First-principles data

Within rev-vdW-DF2, *HCOOH + *Cl → *HCOO + *HCl on Rh(211) (remark: this method missed its lab check; freeing the products takes more than this barrier; a reactant or product has no intact minimum) is found to have an ETS − EIS, with the reactants adsorbed separately as the initial state of 0.89 eV.
Within r2SCAN+rVV10//rev-vdW-DF2, the reaction Al(CH3)3I* + MoO2I* → Al(CH3)2I* + MoO2(CH3)I* on Mo(110) (remark: the same calculation in rev-vdW-DF2 missed its lab check; an adsorbate has partly split; a pose with a barely broken bond is lower; a bond is so stretched that an adsorbate may be little more than its pieces; close to its periodic image, so may depend on the cell's size; the path may rise further; the barrier may be far too high, as the path may not begin at the reactant's lowest pose; only an estimate, as no saddle converged; a reactant or product has no intact minimum) is found to have an ETS − EIS, with the reactants adsorbed separately as the initial state of 0.32 eV.
Within r2SCAN+rVV10//rev-vdW-DF2, *CH2CHC(O)CHCCHC + *O → *CHCHC(O)CHCCHC + *OH on Ru(0001) (remark: the same calculation in rev-vdW-DF2 missed its lab check) is found to have an ETS − EIS, with the reactants adsorbed separately as the initial state of 1.69 eV.
Within RPBE//rev-vdW-DF2, the reaction CH2CC(O)CCHCHC* + O* → CHCC(O)CCHCHC* + OH* on Ir(111) (remark: close to its periodic image, so may depend on the cell's size; a much lower path may exist) is found to have an ETS − EIS, with the reactants adsorbed separately as the initial state of 1.32 eV.